First-principles data

## α-cristobalite SiO2(101) slab bearing 4.9 single silanols (≡Si-OH) per square nanometer of surface, band of the O-H stretch of weakly hydrogen-bonded OH bonded to Si (the lower in wavenumber of 2 such; 3 modes per cell) at the reacting site before the step O-SiMe3* + WF6 → O-WF5* + SiMe3F (earlier: SiMe3(NMe2) binds at O-H and loses NMe2 as HNMe2), cell area 1.6 nm²
r2SCAN+rVV10 results
remark: not checked against measurements
infrared intensity I⊥ (per cell, field perpendicular to the surface plane): 48 km/mol